Computed values

transition-state theory on rev-vdW-DF2//r2SCAN+rVV10 (no better than guessing on published processes) gives the initial uptake of bis(ethylcyclopentadienyl)ruthenium after the inhibitor diethyl disulfide (100 Pa; a full layer wherever it stays) on clean Ru(0001) vs. SiOCH modelled as methylated a-SiO<sub>2</sub> with 2.8 Si-CH<sub>3</sub>/nm² and 1.4 OH/nm² (at 10 Pa precursor) (remark: this method missed its lab check on sticking probabilities; first steps on ideal surfaces, not a film's selectivity; one patch of a glass that a learned potential made; the limits are for a further step that takes 1 s or no time; the slab may have a lower form; this approach missed its lab check on selectivity; uptake on Ru(0001) is rough; uptake on SiOCH may be too high) a log10 uptake-rate ratio, Ru(0001) over SiOCH, at 150 °C (lower bound) of 10.9 and an upper limit of the log10 uptake-rate ratio Ru(0001)/SiOCH at 150 °C of 13.8.
rev-vdW-DF2//r2SCAN+rVV10 predicts that the etch step (*Si)2(*SiH)SiH + H2O2(g) → (*Si)2SiH(OH) + *SiH(OH) (H2O2 breaking the Si-Si dimer bond) on Si(100)-(2×1), with one H on each dimer atom (1.18 nm² cell) (remark: not checked against measurements) has a reactant adsorption energy before reaction (negative means binding) of -0.21 eV and a ΔE<sub>rxn</sub> (separated reactants → product, most favourable site found) of -4.98 eV.
r2SCAN-D4//ωB97X-D3(BJ) gives the gas-phase dissociative electron attachment e⁻ + PbF → Pb⁻ + F (remark: not checked against measurements) a thermodynamic threshold energy at 0 K of 3.52 eV.
r2SCAN+rVV10 predicts that the reaction SiMe3(NMe2) → SiMe3* + NMe2* (SiMe3(NMe2) = (dimethylamino)trimethylsilane) on (0001) surface of ruthenium with all fcc hollow sites occupied by hydrogen atoms (1.01 nm² periodic slab model) (remark: this method missed its lab check on barriers) has a barrier height measured from the adsorbed state of 2.35 eV and an apparent activation energy relative to the separated reactants of 1.65 eV.
PBE0-D3(BJ) predicts that the gas-phase reaction SnMe3(NMe2) → SnMe3 + NMe2 (remark: not checked against measurements) has a bond dissociation enthalpy at 298 K of 251.1 kJ mol⁻¹ and a reaction entropy ΔS<sub>r</sub> (298 K, 1 bar) of 180 J/(mol K).
HSE06 gives B on Ga's site next to interstitial N in wurtzite GaN [P63mc] (charge +2, spin 1/2, about Cs symmetry, nucleus: Ga with 4 N at 1.91 to 2.00 Å, 2.78 Å from the atom with the most spin, mean of 4 alike) (remark: the isotropic part lacks core polarization) a ⁶⁹Ga isotropic hyperfine coupling of 92.8 MHz and a dipolar hyperfine coupling T(⁶⁹Ga) (A∥ = A<sub>iso</sub> + 2T) of 12.1 MHz.
r2SCAN-D4//PBE0-D3(BJ) gives the gas-phase reaction AlF3 + H2S → AlF2(SH) + HF (remark: not checked against measurements) an enthalpy of reaction at 298 K of 63.8 kJ mol⁻¹.
HSE06 predicts that a-InGaZnO (In:Ga:Zn = 1:3:2) with one O atom replaced by N (oxygen position formerly bound to gallium (1.84 Å), zinc (1.88 Å) and indium (2.22 Å)) (remark: a learned potential made the glass; not checked against measurements, and a related check on crystals missed; a single hole may be bound too weakly; one site in one model) has a (0/1+) charge transition level below the CBM of 1.72 eV, a (1-/0) charge transition level below the CBM of 1.40 eV, a (0/1+) charge transition level above the VBM of 1.22 eV and a (1-/0) charge transition level above the VBM of 1.54 eV.
B2GP-PLYP-D3(BJ)//ωB97X-D3(BJ) gives the dissociation of gas-phase AgCl(NH<sub>3</sub>) on electron capture into neutral Cl and a loose fragment complex of overall formula Ag(NH<sub>3</sub>)⁻ (remark: not checked against measurements) a thermodynamic threshold energy at 0 K of 3.02 eV.
binary-encounter-Bethe (BEB) theory on Hartree-Fock orbitals with an ωB97M-V threshold gives gaseous styrene (remark: not checked against measurements) a total electron-impact ionization cross section Q<sub>ion</sub>(70 eV) of 17.1 Å², a total electron-impact ionization cross section Q<sub>ion</sub>(100 eV) of 16.6 Å², a total electron-impact ionization cross section Q<sub>ion</sub>(200 eV) of 13.1 Å², a total electron-impact ionization cross section Q<sub>ion</sub>(500 eV) of 7.69 Å² and a total electron-impact ionization cross section Q<sub>ion</sub>(1000 eV) of 4.66 Å².
rev-vdW-DF2 gives the reaction IrCp(CO)2* → IrCp(CO)* + CO* on Si-terminated IrSi(011) (axes b < a < c) (remark: this method puts whole depositions too far uphill) an energy change of the surface reaction, each species adsorbed on its own of -0.40 eV.
PBE0-D3(BJ)//ωB97X-D3(BJ) gives the gas-phase dissociative electron attachment e⁻ + SiCl2(SMe2) → SiCl(SMe2) + Cl⁻ (remark: not checked against measurements) a thermodynamic threshold energy at 0 K of 0.69 eV.
rev-vdW-DF2 gives CH<sub>3</sub>NH<sub>2</sub> on the (110) surface of tungsten an adsorption zero-point energy difference, adsorbed minus free state of 0.08 eV, a Bader charge on the adsorbate (net) of 0.05 e, a work function shift on adsorption at 1 adsorbate per 1.14 nm² of -0.83 eV and a highest-frequency harmonic mode of the adsorbate of 3373 cm^-1.
CCSD(T)//ωB97X-D3(BJ) gives the gas-phase dissociative electron attachment e⁻ + GeMe(NH2)3 → GeMe(NH2)2 + NH2⁻ (remark: not checked against measurements) a thermodynamic threshold energy at 0 K of 3.11 eV.
r2SCAN+rVV10 gives the reaction H(g) + CH3* → CH2* + H2(g) (abstraction by a radical) at a surface C atom on otherwise H-covered diamond(001)-2×1 (adjacent C-H group, surface supercell of 1.01 nm²) a zero-point vibrational energy (ZPVE) correction to the barrier height, measured from the adsorbed state of -0.08 eV, a zero-point correction to E<sub>TS</sub>, with the separated reactants as the zero of energy of -0.06 eV, a ZPE correction to the adsorption energy of the unreacted adsorbed state of 0.03 eV and a zero-point vibrational energy (ZPVE) correction to the reaction energy between separated reactants and separated products of -0.12 eV.
rev-vdW-DF2 gives the reaction between the adsorbates Ti(N(CH<sub>3</sub>)<sub>2</sub>)2Cl<sub>2</sub> and Al(CH<sub>3</sub>)<sub>3</sub> that leaves Ti(N(CH<sub>3</sub>)<sub>2</sub>)2Cl and Al(CH<sub>3</sub>)<sub>3</sub>Cl bound to the aluminum-terminated (110) face of Al<sub>3</sub>Ti (remark: this method missed its lab check; only an estimate, as no saddle converged) a reaction barrier referenced to the separately adsorbed reactants of 0.85 eV.